First-principles data

At the PBEsol level, NbCo2Ti in Fm-3m shows a bulk modulus of 191 GPa. According to SevenNet-0 (machine-learned potential), Ca3InO in Pm-3m, no. 221 has a bulk modulus of 52 GPa. According to PBEsol, LiSb3O4I2 in Amm2, no. 38 has a bulk modulus of 46 GPa. According to PBEsol, Ba2RuRhPb2 in P-4m2, no. 115 has a bulk modulus of 38 GPa. At the r²SCAN level, Hg2AgAlTe4 in I-42m shows a bulk modulus of 43 GPa. At the PBEsol level, FeIr2Mg3 in P4/mmm, no. 123 (remark: not the ground state) shows a bulk modulus of 122 GPa. At the PET-OMat-S (machine-learned potential) level, La2YFe2RuSi6 in C2/m, no. 12 shows a bulk modulus of 111 GPa. Experiment gives Al2O3 (phase not stated) a bulk modulus of 254 GPa (approximate). According to PBEsol, Al2O3 in R-3, no. 148 has a bulk modulus of 199 GPa. According to PET-OMAD-S (machine-learned potential), Be2Si2N3Sb in C2, no. 5 has a bulk modulus of 89 GPa. At the PBEsol level, In4NPAs2 in I-4 shows a bulk modulus of 72 GPa. According to GFN1-xTB (tight binding), Al2PAs in R-3m has a bulk modulus of 53 GPa. At the PET-OMAD-S (machine-learned potential) level, Al4NAs2Bi in I-4, no. 82 shows a bulk modulus of 78 GPa. At the PET-OMat-S (machine-learned potential) level, CdHg2ZnTe4 in R3m shows a bulk modulus of 35 GPa. At the PET-MAD-S 1.6 (machine-learned potential) level, CaLaTi4Ir6 in I4/mmm, no. 139 shows a bulk modulus of 152 GPa. According to MACE-MPA-0+D3(BJ) (machine-learned potential), BaAgBiS3 in P21/m, no. 11 has a bulk modulus of 47 GPa. At the r²SCAN level, V2MnIr2Ru in I4mm, no. 107 (remark: doubtful: it relaxed to a cell whose proportions differ from the given one's by over 8%) shows a bulk modulus of 239 GPa.